Task: estimate the r2SCAN result for CuRh2Mg3Y3 [P-62m, hexagonal].
Answer: ε2^inter(0.5 eV) 88, ε2^inter(0.75 eV) 50, ε2^inter(1 eV) 43, ε2^inter(1.25 eV) 37, ε2^inter(1.5 eV) 24 and ε2^inter(2 eV) 19

Q: What does r2SCAN give for ordered IrGa0.5Al0.5 [Fm-3m, cubic]?
A: The ε2^inter(0.5 eV) is 14, the ε2^inter(0.75 eV) is 27, the ε2^inter(1 eV) is 27, the ε2^inter(1.25 eV) is 22, the ε2^inter(1.5 eV) is 20 and the ε2^inter(2 eV) is 15.

Q: What does r2SCAN give for PdCaGe2 [Immm, orthorhombic]?
A: The ε2^inter(3 eV) is 10 and the ε2^inter(5 eV) is 7.1.

Q: What does r2SCAN give for Ag4Au2Sn3 [C2/m]?
A: The ε2^inter(3 eV) is 11 and the ε2^inter(5 eV) is 4.1.

Q: What does r2SCAN give for Hf2NbN3 [C2/m]?
A: The ε2^inter(3 eV) is 4.0 and the ε2^inter(5 eV) is 3.2.

Task: estimate the r2SCAN result for ScHf2Sb [Cmcm].
Answer: ε2^inter(3 eV) 14 and ε2^inter(5 eV) 11

Task: estimate the r2SCAN result for Mo10Ta [C2/m, monoclinic].
Answer: ε2^inter(3 eV) 24 and ε2^inter(5 eV) 20

Q: What does r2SCAN give for Ti8CO3 [C2/m, monoclinic]?
A: The ε2^inter(0.5 eV) is 37, the ε2^inter(0.75 eV) is 29, the ε2^inter(1 eV) is 29, the ε2^inter(1.25 eV) is 26, the ε2^inter(1.5 eV) is 24 and the ε2^inter(2 eV) is 18.

Q: What does r2SCAN give for Ga2RhHf2 [P4/mbm, tetragonal]?
A: The ε2^inter(3 eV) is 15 and the ε2^inter(5 eV) is 8.1.

Q: What does r2SCAN give for RhPd2Se4 [P-1, triclinic]?
A: The ε2^inter(0.5 eV) is 51, the ε2^inter(0.75 eV) is 39, the ε2^inter(1 eV) is 28, the ε2^inter(1.25 eV) is 25, the ε2^inter(1.5 eV) is 24 and the ε2^inter(2 eV) is 20.

Task: estimate the r2SCAN result for Rh3ZrMg2 [P-3m1, trigonal].
Answer: ε2^inter(3 eV) 12 and ε2^inter(5 eV) 8.9

Q: What does r2SCAN give for Au4Ag2Mg2Ba3 [P-3m1, trigonal]?
A: The ε2^inter(0.5 eV) is 44, the ε2^inter(0.75 eV) is 25, the ε2^inter(1 eV) is 27, the ε2^inter(1.25 eV) is 22, the ε2^inter(1.5 eV) is 21 and the ε2^inter(2 eV) is 16.

Task: estimate the r2SCAN result for AuMo3N [Pm-3m, cubic].
Answer: ε2^inter(0.5 eV) 61, ε2^inter(0.75 eV) 51, ε2^inter(1 eV) 51, ε2^inter(1.25 eV) 41, ε2^inter(1.5 eV) 32 and ε2^inter(2 eV) 25

Q: What does r2SCAN give for Zr5InS8 [C2/m, monoclinic]?
A: The ε2^inter(3 eV) is 7.0 and the ε2^inter(5 eV) is 7.0.

Task: estimate the r2SCAN result for Pd3Sr2Si2 [C2/m, monoclinic].
Answer: ε2^inter(3 eV) 10 and ε2^inter(5 eV) 4.7

Q: What does r2SCAN give for RhLa4Ge [C2/c, monoclinic]?
A: The ε2^inter(3 eV) is 13 and the ε2^inter(5 eV) is 7.2.

Task: estimate the r2SCAN result for Ir2RhTi [P4/mmm, tetragonal].
Answer: ε2^inter(0.5 eV) 40, ε2^inter(0.75 eV) 27, ε2^inter(1 eV) 45, ε2^inter(1.25 eV) 40, ε2^inter(1.5 eV) 26 and ε2^inter(2 eV) 41

Q: What does r2SCAN give for IrNiSc [Imma, orthorhombic]?
A: The ε2^inter(0.5 eV) is 83, the ε2^inter(0.75 eV) is 54, the ε2^inter(1 eV) is 45, the ε2^inter(1.25 eV) is 40, the ε2^inter(1.5 eV) is 40 and the ε2^inter(2 eV) is 31.

Q: What does r²SCAN+rVV10 give for copper antimony diselenide (CuSbSe2) [R3m, rhombohedral]?
A: The ε2^inter(0.5 eV) is 2.7, the ε2^inter(0.75 eV) is 0.80, the ε2^inter(1 eV) is 1.2, the ε2^inter(1.25 eV) is 12, the ε2^inter(1.5 eV) is 27 and the ε2^inter(2 eV) is 19.

Task: estimate the r2SCAN result for RhY2Si3 [Fmmm, orthorhombic].
Answer: ε2^inter(3 eV) 15 and ε2^inter(5 eV) 8.8

Task: estimate the r2SCAN result for Ga5Ir2La [Immm, orthorhombic].
Answer: ε2^inter(0.5 eV) 41, ε2^inter(0.75 eV) 35, ε2^inter(1 eV) 35, ε2^inter(1.25 eV) 24, ε2^inter(1.5 eV) 21 and ε2^inter(2 eV) 18

Task: estimate the r2SCAN result for Co3Y2Si [R-3m, rhombohedral].
Answer: ε2^inter(3 eV) 13 and ε2^inter(5 eV) 7.4

Task: estimate the r2SCAN result for SnZrAu2 [P4/mmm, tetragonal].
Answer: ε2^inter(0.5 eV) 38, ε2^inter(0.75 eV) 34, ε2^inter(1 eV) 26, ε2^inter(1.25 eV) 19, ε2^inter(1.5 eV) 17 and ε2^inter(2 eV) 20

Task: estimate the r2SCAN result for Co2TiMg [Fm-3m, cubic].
Answer: ε2^inter(0.5 eV) 54, ε2^inter(0.75 eV) 34, ε2^inter(1 eV) 32, ε2^inter(1.25 eV) 27, ε2^inter(1.5 eV) 26 and ε2^inter(2 eV) 22